Simulation summary

According to rev-vdW-DF2, CH2CH2OH adsorbed on Ru(0001) precovered with 11.8 F per nm² (1.02 nm² cell) has a net Bader charge on the adsorbate of 0.12 e, a work function change on adsorption of -0.84 eV and a highest harmonic wavenumber of the adsorbate of 3140 cm-1.
According to DD-r2SCAN, B on Al's site next to Hf on Al's site in wurtzite AlN (P63mc) (in its lowest form at each charge) (remark: not checked against measurements) has a relaxation volume (charge 0) of -1.4 Å³, a slope of the formation energy with tensile biaxial strain in the (001) plane (charge 0) of -64 meV/%, a slope of the formation energy with tensile strain under uniaxial stress along [100] (charge 0, minimum over orientations) of -53 meV/% and a slope of the formation energy with tensile strain under uniaxial stress along [100] (charge 0, maximum over orientations) of -2 meV/%.
At the PBEsol on HSE06 geometries level, Mg on B's site next to interstitial H in h-BN (P63/mmc) (at the measured lattice, charge -1, spin 1/2, about Cs symmetry, nucleus: N with 3 B at 1.44 to 1.49 Å, 4.17 Å from the atom with the most spin, mean of 2 alike) (remark: this charge is never the stable one) shows an isotropic ¹⁴N hyperfine coupling a of 0.92 MHz, an axial ¹⁴N hyperfine coupling b (A∥ = a + 2b) of 0.12 MHz, a quadrupole coupling eQVzz/h of ¹⁴N of 0.41 MHz and a net spin on the atom (in its Voronoi cell) of 0.002 electrons.
At the HSE06 on r2SCAN+rVV10 geometries level, layered hexagonal (held flat) ZnO with Ce on 2.08% of the cation sites and compensating vacancies on 2.08% of the cation sites (stress-free, one quasi-random Zn46CeO48 cell) (remark: not checked against measurements) shows an energy relative to the wurtzite phase of 134.5 meV per formula unit.